| formula | functional | remark | Hirshfeld atomic charge q(Y) in the product [e] | Hirshfeld atomic charge q(Si) in the product [e] |
|---|---|---|---|---|
| the gas-phase insertion YCl3 + SiCl2 → Y(SiCl3)Cl2 | ωB97X-D3(BJ) | a species has a lower isomer; the bond is only partly broken in the product | 0.68 | 0.18 |